Within r2SCAN with semicore states, an O atom (bonded to 2 In and 1 Ga at 1.84 to 2.12 Å) in melt-quenched amorphous InGaZnO₄ (quench rate 3 K/ps) (non-defective cell, melt-quench realization 4) (remark: such values missed their lab check; a learned potential made the glass) is found to have a nuclear quadrupole coupling constant C_Q of ¹⁷O of 5.12 MHz. An O atom (bonded to 3 Ga; 3.46 Å from the defect) at an O vacancy (charge 0; the missing O was bonded to 4 Ga; nearest metals Ga at 1.5 Å, Ga at 1.8 Å, Ga at 2.3 Å, Ga at 2.3 Å and Ga at 3.4 Å) in amorphous Ga₂O₃ (a-Ga₂O₃) was studied in HSE06 on r2SCAN geometries (remark: such values missed their lab check; a learned potential made the glass), where its nuclear quadrupole coupling constant C_Q of ¹⁷O equals 5.57 MHz.